DFT results

Zr-site co-substituted BaZrO3 perovskite (1 Sc + 1 Nb, 8-f.u. cell), lowest arrangement found, stress-free, space group C2/m, pseudocubic axes a ≤ b ≤ c by PBEsol on r2SCAN+rVV10 geometries (remark: not checked against measurements; its symmetry isn't settled) => site-averaged aa component of the Nb Born effective charge tensor 7.34 e, bb component of the Born effective charge tensor averaged over Nb sites 7.34 e, average Born effective charge of Nb along the c axis 6.94 e, site-averaged aa component of the Sc Born effective charge tensor 4.77 e, bb component of the Born effective charge tensor averaged over Sc sites 4.77 e, average Born effective charge of Sc along the c axis 4.69 e